First-principles data

* rhombohedral NbAg6F12 (No. 148): r²SCAN shear modulus G 4.7 GPa, Young's modulus 13.5 GPa, Poisson's ratio σ 0.45, density 5.34 g cm⁻³, hydrostatic bulk modulus 43.9 GPa, A^U 1.8
* tetragonal TaZrFeO6 (No. 102): r²SCAN+U shear modulus G 100 GPa, Young's modulus 261 GPa, Poisson's ratio σ 0.30, density 6.67 g cm⁻³, hydrostatic bulk modulus 213 GPa, A^U 1.3
* monoclinic C6H6O2S (No. 14): r²SCAN+rVV10 shear modulus G 6.6 GPa, Young's modulus 17.1 GPa, Poisson's ratio σ 0.30, density 1.57 g cm⁻³, hydrostatic bulk modulus 13.8 GPa, A^U 2.3
* tetragonal ZnAu2Ti (No. 123): r²SCAN shear modulus G 46.9 GPa, Young's modulus 127 GPa, Poisson's ratio σ 0.35, density 12.9 g cm⁻³, hydrostatic bulk modulus 142 GPa, A^U 1.1